- intermetallic MgNiGa5 (space group P4/mmm, no. 123): SevenNet-0 (machine-learned potential) isotropic shear modulus μ (Hill approximation) 9.68 GPa, aggregate Young's modulus Y (VRH) 27.64 GPa, elastic stiffness coefficient c11 89.91 GPa, elastic stiffness coefficient c12 47.72 GPa, elastic stiffness coefficient c13 54.89 GPa, elastic stiffness coefficient c33 79.28 GPa
- lanthanum cadmium platinum oxide La2CdPtO6 (space group R-3, no. 148), -1.2% [1-100] uniaxial strain: GW (G₀W₀@r2SCAN) theoretical E_gap 3.44 eV
- intermetallic MnAl2 (space group P4/mmm, no. 123), parallel magnetic moments: AM05+SOC magnitude of the largest atomic orbital magnetic moment 0.009 Bohr magnetons
- intermetallic Ag4Ru5 (space group I4/mmm, no. 139): PBEsol+DMFT largest local d moment surviving at long times in the paramagnet 0.213 Bohr magnetons, highest instantaneous on-site magnetic moment of the d electrons 1.610 Bohr magnetons, mass enhancement m*/m 1.224